compound	symmetry	case	method	net spin moment [μ_B/atom]
MnAl2Ge	Cmcm	(001) surface, 11.8 Å film	HSE06	0.58